Task: estimate the HSEsol result for monoclinic Zn7Mg2Sr3 [C2/m].
Answer: calculated band gap 0.00 eV

Task: estimate the HISS result for a monoclinic Ni2TiHf(0 1 0) slab [P21/m] (thickness t = 4.0 Å).
Answer: calculated band gap 0.00 eV

Q: What does HISS+SOC give for MgLaNiAl [Cmc21]?
A: The calculated band gap is 0.00 eV.

Q: What does r²SCAN+SOC give for hexagonal Al3PtMg3Ge2 [P-62m]?
A: The calculated band gap is 0.00 eV.